Computed values

compound  symmetry  system  theory  remark  result  experimental value
ordered Sc0.5In0.5N  P4/mmm, no. 123  +1% uniaxial strain along [001]  PBEsol  -  elastic strain energy 0.789 meV per atom; tension-positive uniaxial stress 2.268 GPa  -
CrSnTe3  -  sheet  MS2  -  net magnetization 0.60 μB/atom  -
wurtzite boron nitride  -  +2% uniaxial strain along [0001]  PBE0+D4  -  calculated band-gap energy 7.26 eV  unstrained BN (h-BN, P63/mmc): band gap = 6.1 eV
ordered MoS0.25Se1.75  P3m1, no. 156  -3.6% biaxial strain in the (0001) plane  PBE+D3(BJ)  -  ε_zz (z normal to the (0001) plane) 1.518 %  -
Sr2RuGeO6  I4/m, no. 87  -  MACE-MPA-0 (machine-learned potential)  without LO-TO splitting  top zone-centre optical mode 673 cm^-1  -
RbGaCuN2  P-4m2, no. 115  -  PBE+D3(BJ)+SOC  -  calculated band-gap energy 0.00 eV  -
NbSi3C4  P3m1, no. 156  -  r²SCAN  -  formation energy per atom -0.19 eV/atom  -
BaCaHf2O6  P4/mmm, no. 123  -  MS2  -  calculated E_g^dir 4.206 eV  -